Computed values

compound & space group & case & theory & remark & enthalpy relative to the R-3c phase [meV atom⁻¹] \\
\hline
carbon diselenide (CSe2) & Pa-3 & under 1 GPa & PBEsol+D3(BJ) & doubtful: it includes the strain energy of another functional's geometry & 3.640 \\